compound	symmetry	theory	bulk modulus K [GPa]
Y3ZnAl3Si2	P-62m	HSE	88